compound, symmetry, case, functional, remark, result
monoclinic hafnia, P21/c, "substitutional Pd impurity at the Hf site, total magnetic moment 2 μB for q = +2 and 1 μB for q = +1", HSE06, the host also self-traps holes; such energies were too low in their lab check, vertical photoionization energy (hole release from charge +2) 1.18 eV
"surface reaction C2H5_ads → CH3_ads + CH2_ads on RuAl(100), Al termination", -, -, optB88-vdW//rev-vdW-DF2, the same calculation in rev-vdW-DF2 missed its lab check, activation barrier from the adsorbed reactant 2.29 eV
Cu, Fm-3m, B on Cu's site, RPBE, not checked against measurements, formation energy relative to that of B's most stable site 0.44 eV
"SiF4 adsorbed on bare Ge(100), with buckled dimers (p(2×2))", -, "coverage 0.78 per nm², intact", r²SCAN+rVV10, -, net Bader charge on the adsorbate -0.06 e; vacuum level shift on adsorption 0.00 eV
alpha-quartz silica, -, "complex formed by a substitutional C impurity at the Si site and a H interstitial defect, charge 0, spin 1/2, about C1 symmetry, nucleus: C with 3 O at 1.33 to 1.38 Å, part of the defect and with the most spin", r²SCAN on HSE06 geometries, this charge is never the stable one, net spin on the atom (in its Voronoi cell) 0.675 electrons
an isolated pair of neutral K and I atoms, -, "lowest electronic state found, head-on collision, by centre-of-mass energy", scalar-relativistic ωB97M-V, not checked against measurements, distance of closest approach (at 1000 eV) 0.605 Å; distance of closest approach (at 3000 eV) 0.411 Å
the gas-phase reaction Al(CH3CH(CH2)CH3)2(Me-amd) → Al(CH3CH(CH2)CH3)2 + Me-amd, -, "Me-amd: N,N'-dimethylacetamidinate", a collision-limit estimate on CCSD(T)//PBE0-D3(BJ) with Lindemann falloff, not checked against measurements; the program warned about an electronic state, "log10 of an upper bound on the rate constant in s⁻¹ (300 °C, in 100 Pa of N2) -27.2"
aluminum antimonide, F-43m, As interstitial defect, DD-RSH-CAM, a lower state may be missing; this method missed its lab check, highest stable charge 1 e; lowest stable charge -1 e
gaseous Si(iBu)F3⁺, -, "doublet, cation of: trifluoro(isobutyl)silane", ωB97X-D3(BJ), -, Si-C distance (center to ligand) 1.958 Å; Si-F distance (center to ligand) 1.556 Å; smallest C-Si-F angle 104 degrees; largest C-Si-F angle 107 degrees; smallest F-Si-F angle 112 degrees; largest F-Si-F angle 113 degrees
"aqueous conversion of [In(C2H7NO)2(H2O)2]³⁺ (distorted octahedral, singlet, ligand bound by 2 alcohol OH and 2 amine N, protonated at coordinated alcohol O ×2) to [In(C2H7NO)2(H2O)3]³⁺ (octahedral, singlet, ligand bound by 1 alcohol OH and 2 amine N, protonated at alcohol O and coordinated alcohol O)", -, "balanced by liquid water; ligand, in any protonation state: ethanolamine", r²SCAN-D4/SMD//B3LYP-D4 with no outer waters, not checked against measurements, standard Gibbs energy change at 25 °C 5.8 kJ/mol
single C-for-Nb substitution 3.3 Å under the terminating Si plane of NbSi2(10-12), -, carbon relaxes away from the ideal site, BEEF-vdW on rescaled rev-vdW-DF2 geometries, the same calculation in rev-vdW-DF2 missed its lab check on pure metals; a host atom moved far off its site, "substitution energy (C taken from gaseous CH4 minus 2 H2, Nb returned to solid Nb) 5.75 eV; segregation energy (from the like site 4.1 Å deep, negative if this site is favored) -1.35 eV"
cupric oxide, P42/mmc, -, r²SCAN+rVV10//rev-vdW-DF2, not checked against measurements; open d shells are described poorly without a U, harmonic free energy of formation at 200 °C (from solid Cu and O2 gas at 1 bar) -0.576 eV/atom; harmonic free energy of formation at 300 °C (from solid Cu and O2 gas at 1 bar) -0.531 eV/atom; harmonic free energy of formation at 400 °C (from solid Cu and O2 gas at 1 bar) -0.487 eV/atom
3C-silicon carbide, F-43m, "substitutional K impurity at the Si site, q = +1, 2 unpaired spins", HSE06 (partly with r²SCAN force constants) + T-matrix, not checked against measurements; the defect's scattering is probably a little low; a weak resonance can come from the cell's size; leaves out scattering by the defect's spin or reorientation, resonant phonon-scattering frequency 4.6 THz
single gas-phase pair of neutral Fe and Pd atoms, -, "b = 0 trajectory on the lowest electronic state found, as a function of relative translational energy", scalar-relativistic PBE0, not checked against measurements, distance of closest approach (at 1 eV) 1.760 Å; distance of closest approach (at 3 eV) 1.671 Å; distance of closest approach (at 10 eV) 1.503 Å; distance of closest approach (at 30 eV) 1.287 Å; distance of closest approach (at 100 eV) 1.030 Å; distance of closest approach (at 300 eV) 0.810 Å
uncovered (110) face of tungsten, -, "surface W atom (bonded to 10 W, and to O of the adsorbate; 0.1 Å above the adsorbate-free surface's top heavy atom; one of 2 alike) beside intact adsorbed MeCHO, surface coverage 0.88 nm⁻²", r²SCAN on r²SCAN+rVV10 geometries, -, "Bader charge of W (ground state) 0.23 e; Bader charge of W (with the core hole, counting its charge) -0.33 e; range of the initial-state W 4f7/2 shifts over the like atoms (highest less lowest) 0.14 eV"
single gas-phase pair of neutral S and Bi atoms, -, "b = 0 trajectory on the lowest electronic state found, as a function of relative translational energy", scalar-relativistic r²SCAN, "not checked against measurements; lacks spin-orbit coupling, which matters here", distance of closest approach (at 1 eV) 1.842 Å; distance of closest approach (at 3 eV) 1.773 Å; distance of closest approach (at 10 eV) 1.624 Å; distance of closest approach (at 30 eV) 1.413 Å; distance of closest approach (at 100 eV) 1.123 Å